Calculated properties

According to PBEsol on rescaled r2SCAN geometries, interstitial Cl in cobalt monoaluminide (Pm-3m) (HCl/H2 atmosphere at 1 bar per gas, in the absence of compound formation) (remark: not checked against measurements; run without spin, though r2SCAN would give the crystal moments; the small cell strains the interstitial, raising its energy) has a log10 of the chlorine solubility (atoms per host atom) at 100 °C of -108.4, a log10 of the chlorine solubility (atoms per host atom) at 400 °C of -62.2 and a log10 of the chlorine solubility (atoms per host atom) at 800 °C of -40.7.